Simulation summary

Al(CH3CH(CH2)CH3)2Cl adsorbed on Al-terminated NiAl(100) by optB88-vdW//rev-vdW-DF2 (remark: the same calculation in rev-vdW-DF2 missed its lab check on binding energies) → G_ads (harmonic), 10 Pa, 200 °C -1.02 eV, G_ads (harmonic), 10 Pa, 300 °C -0.72 eV, G_ads (harmonic), 10 Pa, 400 °C -0.43 eV
CH3CCH on the Al/Ru-terminated (110) surface of RuAl by optB88-vdW//rev-vdW-DF2 (remark: the same calculation in rev-vdW-DF2 missed its lab check on binding energies) → G_ads (harmonic), 10 Pa, 200 °C -1.58 eV, G_ads (harmonic), 10 Pa, 300 °C -1.31 eV, G_ads (harmonic), 10 Pa, 400 °C -1.04 eV